At the DFT (r2SCAN) level, sulfur at the oxygen position (S(O)) in CsRbSn₂O₃ (#166) (substituted fraction x = 1/12) shows a substitution energy of 2.0 eV.

At the DFT (r2SCAN) level, mercury at the gallium position (Hg(Ga)) in wurtzite GaAs (substituted fraction x = 1/18) shows a substitution energy of 1.8 eV.

According to DFT (PBEsol), nitrogen at the oxygen position (N(O)) in anti-K2NiF4-type Ca₄Bi₂O (substituted fraction x = 1/5) has a substitution energy of 4.1 eV.

At the WC level, chlorine at the sulfur position (Cl(S)) in Ag₃VSSe₃ (#160) (substituted fraction x = 1/4) shows a substitution energy of 0.1 eV.

At the DFT (PBEsol) level, antimony at the selenium position (Sb(Se)) in Cd₃ZnS₂Se₂ (#35) (substituted fraction x = 1/8) shows a substitution energy of 2.4 eV.

According to PET-OMat-S (machine-learned potential), strontium at the lanthanum position (Sr(La)) (site 1 of 2) in CaLa₅S₈ (#82) (substituted fraction x = 1/10) has a substitution energy of -0.2 eV.

At the hybrid DFT (HSE06) level, copper at the silicon position (Cu(Si)) (site 2 of 2) in alpha-SrSiO₃ (substituted fraction x = 1/6) shows a substitution energy of 10.5 eV.

According to optB88-vdW, selenium at the carbon position (Se(C)) (site 1 of 2) in TaNb₂CN₂ (#156) (substituted fraction x = 1/8) (remark: doubtful: it includes the strain energy of another functional's geometry) has a substitution energy of 4.6 eV.

According to r²SCAN+D3(BJ), silver at the hafnium position (Ag(Hf)) in HfPtSi (#62) (substituted fraction x = 1/8) has a substitution energy of 3.3 eV.

According to BEEF-vdW, substitutional nickel (Ni(Sn)) in α-Sn (substituted fraction x = 1/32) (remark: doubtful) has a substitution energy of 1.1 eV.

At the DFT (r2SCAN) level, magnesium at the silver position (Mg(Ag)) in Ag₂CdSiS₂Se₂ (#5) (substituted fraction x = 1/8) shows a substitution energy of -1.0 eV.

At the optB88-vdW level, Zn substituting for In in Pt4In (C2/c) (1 in 6) (remark: doubtful: it includes the strain energy of another functional's geometry) shows a substitution energy of 0.2 eV.

According to HSE06+D3(BJ), bismuth at the tin position (Bi(Sn)) in SnTe₂ (#186) (substituted fraction x = 1/8) has a substitution energy of 0.4 eV.

At the hybrid DFT (HSE06) level, I substituting for Te (3-fold site) in Mo3Te4 (R-3) (1 in 16) (remark: doubtful: it includes the strain energy of another functional's geometry) shows a substitution energy of -0.3 eV.

According to DFT (r2SCAN), sulfur at the selenium position (S(Se)) (next to 3 Pd) in PtPd₂Te₄Se₂ (#8) (substituted fraction x = 1/6) has a substitution energy of 0.2 eV.

At the vdW-DF-cx level, hafnium at the yttrium position (Hf(Y)) in a sheet of YI₃ (substituted fraction x = 1/8) (remark: doubtful: it includes the strain energy of another functional's geometry) shows a substitution energy of 3.1 eV.

At the hybrid DFT (HSE06) level, Mo substituting for Ru in YMnRuC2 (I-4m2) (1 in 5) (remark: doubtful: it relaxed to a cell whose proportions differ from the given one's by over 8%) shows a substitution energy of 0.3 eV.

At the MACE-MPA-0 (machine-learned potential) level, Sb substituting for Si (site 1 of 6) in PdNi2Si3 (P4mm) (1 in 24) shows a substitution energy of 1.4 eV.

At the DFT (r2SCAN) level, Mo substituting for W (site 3 of 3) in V2W3C2N3 (P3m1) (1 in 12) shows a substitution energy of -0.2 eV.

According to r²SCAN+rVV10+SOC, tellurium at the selenium position (Te(Se)) (6-fold site) in Y₄Se₃O₂ (#12) (substituted fraction x = 1/9) (remark: doubtful: it includes the strain energy of another functional's geometry) has a substitution energy of 1.6 eV.

According to PET-OMAD-S (machine-learned potential), germanium at the arsenic position (Ge(As)) in In₂PAs (#123) (substituted fraction x = 1/8) has a substitution energy of 0.6 eV.

At the PET-OMat-S (machine-learned potential) level, niobium at the scandium position (Nb(Sc)) in ScTiCo₂ (#123) (substituted fraction x = 1/8) shows a substitution energy of 0.8 eV.

At the DFT (r2SCAN) level, phosphorus at the oxygen position (P(O)) in 2H delafossite AgAlO₂ (substituted fraction x = 1/16) shows a substitution energy of 6.6 eV.

At the DFT-LDA level, lithium at the palladium position (Li(Pd)) (12-fold site) in Pd₅InGe (#123) (substituted fraction x = 1/20) (remark: doubtful: it includes the strain energy of another functional's geometry) shows a substitution energy of -0.6 eV.